We ran optB88-vdW//rev-vdW-DF2 on CH3CH2CHCH2_ads on ruthenium (0001) (remark: the same calculation in rev-vdW-DF2 missed its lab check) and found that its E_ads (negative if bound) is -1.46 eV and its E_f (vs. CH4(g), H2(g)) is 1.98 eV.

When the second transition state in the aqueous cleavage of the Si-O bond of Si(NH2)(OH)2-OSiH3 (a cluster model of silicon oxynitride) by H3PO4 (3 further explicit waters, etchant at 1 mol/L, associative path; at this point: H transfer) is calculated with B3LYP-D4/C-PCM, the Si-O bond distance (bond to the leaving group) is 1.898 Å and the absolute value of the imaginary frequency is 263 cm-1.

We ran ωB97M-V/C-PCM//B3LYP-D4 on the wet-etch reaction in which HF in water breaks the Si-Si bond of silicon modeled as a Si(SiH3)F2-SiH3 cluster (1 further explicit water, etchant at 1 mol/L, direct path with no adduct) (remark: this method missed its lab check; the change with temperature is unreliable) and found that its log₁₀(k_TST/s⁻¹) per bond (80 °C, [etchant] = 1 M) is -8.6.

We ran DFT (r2SCAN) on an O atom (bonded to 3 In; 3.03 Å from the defect) at an O vacancy holding one H (charge +1; as H on metal; the missing O was bonded to 3 In; nearest metals In at 1.9 Å, In at 2.0 Å, In at 2.9 Å, In at 3.6 Å and In at 3.7 Å) in In2O3 in the amorphous phase (remark: not checked against measurements; a learned potential made the glass; without the cell's charged background, about 0.2 eV higher per unit of positive charge; with the core hole its sign may differ) and found that its O 1s BE shift (initial state only) vs. mean O BE of the defect-free film is -0.41 eV and its initial-state O 1s core-level binding energy shift relative to the same atom in the defect-free structure is 0.15 eV.

We ran DFT (r2SCAN) on Cu (space group No. 225) (sheared along [11-2] on (111), cell otherwise free to relax) and found that its strain perpendicular to the slip plane at a shear strain of 1.4% is 0.0 %, its strain perpendicular to the slip plane at a shear strain of 3.5% is 0.0 %, its strain perpendicular to the slip plane at a shear strain of 7% is 0.1 %, its strain perpendicular to the slip plane at a shear strain of 10.5% is 0.2 %, its strain perpendicular to the slip plane at a shear strain of 12.2% is 0.3 % and its strain perpendicular to the slip plane at a shear strain of 14% is 0.3 %.

When the point defect Zn_{In} in GaInO4Zn (space group No. 10) (Ga and Zn ordered in rows, charge +1, spin 1, on the In site with 6 O at a mean 2.19 Å, about Cs symmetry, nucleus: Ga with 5 O at 1.87 to 2.16 Å, 3.92 Å from the atom with the most spin) is calculated with PBEsol on HSE06 geometries, the ⁶⁹Ga quadrupole coupling constant is -6.61 MHz and the Voronoi atomic spin population ρ is -0.001 electrons.

When the reaction C2H2* → CHC* + H* on Si-terminated C49-TiSi2(021) (axes a < c < b) is calculated with r2SCAN+rVV10//rev-vdW-DF2 (remark: not checked against measurements), the reaction energy for separately adsorbed reactants and products is 0.15 eV.

We ran r2SCAN+rVV10 on layered hexagonal (held flat) ZnO with Mg on 50% of the cation sites, with the dopants confined to every second basal plane (stress-free, Zn24Mg24O48 cell) (remark: not checked against measurements) and found that its energy difference from the wurtzite phase, E − E_wurtzite is 0.1 meV per formula unit.

We ran LAK on r2SCAN geometries on an O atom (bonded to 2 Ga and 1 Zn at 1.82 to 2.00 Å) in amorphous In-Ga-Zn-O (In:Ga:Zn = 1:4:1) (quenched, defect-free, sample ID 1) (remark: such values missed their lab check; a learned potential made the glass) and found that its electric quadrupole coupling constant C_Q of the O-17 nucleus is 4.73 MHz.

When the gas-phase reaction Si(CH3)2(N(CH3)2)2 + HOSiH2OSiH2OH → Si(CH3)2(N(CH3)2)(OSiH2OSiH2OH) + HN(CH3)2 (path: proton relay through the neighboring OH; second reactant: a molecular model of a pair of neighbouring silanols; surface modeled: silica) is calculated with r2SCAN-D4//ωB97X-D3(BJ) (remark: not checked against measurements; the direct proton transfer may be lower; a far lower saddle may exist), the enthalpy of the singlet transition state relative to the separated reactants at 298 K is 51.4 kJ mol⁻¹.

When the gas-phase reaction of W(CO)5 with CH3CH2I giving the oxidative-addition product W(C2H5)I(CO)5 is calculated with transition-state theory with Eckart tunneling on ωB97M-V//ωB97X-D3(BJ) (remark: this method missed its lab check on rates; may be far slower at low pressure; backside and radical paths weren't searched), the common logarithm of the high-pressure limiting rate coefficient in cm³ molecule⁻¹ s⁻¹ at 100 °C is -22.3, the common logarithm of the high-pressure limiting rate coefficient in cm³ molecule⁻¹ s⁻¹ at 200 °C is -20.8, the common logarithm of the high-pressure limiting rate coefficient in cm³ molecule⁻¹ s⁻¹ at 300 °C is -19.7 and the common logarithm of the high-pressure limiting rate coefficient in cm³ molecule⁻¹ s⁻¹ at 400 °C is -19.0.

When an O atom (bonded to 1 In, 1 Ga and 2 Zn; 3.07 Å from the defect) at interstitial H (charge +1; as a hydroxyl; nearest metals Ga at 2.4 Å, Zn at 2.6 Å, Zn at 2.8 Å, Ga at 2.8 Å and In at 3.0 Å) in amorphous In-Ga-Zn-O (In:Ga:Zn = 1:1:2) is calculated with HSE06 on r2SCAN geometries (remark: such values missed their lab check; a learned potential made the glass), the electric quadrupole coupling constant C_Q of the O-17 nucleus is -3.12 MHz.

We ran r2SCAN+rVV10 on a coherently strained Al film on bare cubic TaN(100) (2-monolayer film) (remark: includes a change of the substrate itself; a soft, vacancy-free slab, unlike the real crystal; the slab's layers can slide, which moves energies by 0.2 eV) and found that its work function, φ is 3.98 eV, its nearest-neighbor distance from the first layer to substrate N is 2.19 Å, its first-layer Bader charge per atom is 0.77 e and its absolute Hirshfeld spin moment per atom of the top layer is 0.00 μB.

When the Si-terminated fluorite CoSi2(111) / 7 atomic planes of N-terminated rock-salt TaN(111) / Si-terminated fluorite CoSi2(111) junction (listed from the bottom up, matched at 9:13:9 surface cells, strained by up to 0.4%, each crystal's close-packed rows turned from the last one's by 14° then 14°, the two leads aligned) is calculated with DFT (r2SCAN) (remark: an idealized interface), the areal net Bader charge density of the lower CoSi2 slab is 7.5 e/nm², the net Bader charge of the TaN normalised by interface area is -14.9 e/nm² and the net areal Bader charge of the upper CoSi2 layer is 7.4 e/nm².

When vacancy-mediated fluorine diffusion on the oxygen sublattice in corundum (Al2O3) (path: the lowest for long-range travel, charge +1) is calculated with DD-r2SCAN (remark: a rival form or path lies close; not checked against measurements), the minimum eigenvalue of ΔPij = Pij(saddle) − ⟨Pij(ground state)⟩, averaged over orientations, P being the elastic dipole tensor (positive for expansion) is -2.7 eV, the intermediate principal value of the saddle-point elastic dipole tensor relative to the orientation-averaged ground state (positive = expansive) is 5.8 eV and the largest eigenvalue of ΔPij = Pij(saddle) − ⟨Pij(ground state)⟩ averaged over orientations (positive for lattice expansion) is 10.9 eV.

When an unsupported (001) nanosheet comprising 6 cationic layers of t-ZrO2 (P42/nmc) (indexed to lattice parameters 3.6, 3.6 and 5.2 Å, both faces N-substituted, each with 1 × (2 N for 3 O) per 26 Å² cell) is calculated with HSE06 on r2SCAN+rVV10 geometries (remark: not checked against measurements; it may have no barrier to the lower form; only metastable; the k-mesh can miss a band edge), the ionization energy averaged over both surfaces is 5.41 eV, the average electron affinity (EA) of the top and bottom surfaces is 2.49 eV and the calculated energy gap (counting any surface states) is 2.9 eV.